{"formula": "gas-phase dissociation InMe(OSiMe3) → InMe + OSiMe3", "xc": "CCSD(T)//ωB97X-D3(BJ)", "remark": "not checked against measurements", "bond dissociation energy (BDE) at 0 K [eV]": 2.74}
{"formula": "hydroxylated monoclinic HfO2 (-111) facet with 2.3 terminal OH and 2.3 μ-OH groups per nm²", "case": "O atom (bonded to C, and to Hf of the surface; O-C 1.16 Å, O-surface Hf 2.50 Å) of intact adsorbed Co(CO)3(NO), coverage 0.76 × 10¹⁴ cm⁻²", "xc": "r2SCAN+rVV10", "remark": "a bond of the surface opens", "height above the topmost non-hydrogen atom of the adsorbate-free surface [angstrom]": 0.6}
{"formula": "reaction Rh(acac)(cod)* + O* → Rh(cyclo[CCH2CH2CHCHCH2CH2CH])(acac)* + OH* on Rh(211) precovered with 7.9 O per nm²", "case": "1.78 nm² cell, acac: acetylacetonate, cod: 1,5-cyclooctadiene", "xc": "rev-vdW-DF2", "remark": "this method missed its lab check on clean surfaces' barriers; the barrier may be too high, as the path starts above the reactants' lowest state; the layer rearranges into a higher form than its reference, and a lower one may exist; the clean surface was searched harder than the layer; it binds differently on the clean surface; the clean surface's cell may differ in width", "ΔE_a,app (covered − clean), with gas-phase reference states [eV]": 3.54}
{"formula": "GaAs", "sg": "F-43m", "case": "ordered alloy with N on 1 of 8 As sites, neutral Ga8As7N cell of symmetry F-43m, in tension along [111], other stresses relaxed", "xc": "r2SCAN meta-GGA", "remark": "the structure may change to another form before the highest stress", "[1-10] lateral strain at a longitudinal tensile strain of 6.6% [%]": -0.7, "[1-10] lateral strain at a longitudinal tensile strain of 9.1% [%]": -0.9, "[1-10] lateral strain at a longitudinal tensile strain of 11.6% [%]": -1.1, "[1-10] lateral strain at a longitudinal tensile strain of 14.1% [%]": -1.2, "[1-10] lateral strain at a longitudinal tensile strain of 16.6% [%]": -1.4, "[1-10] lateral strain at a longitudinal tensile strain of 19.1% [%]": -1.4}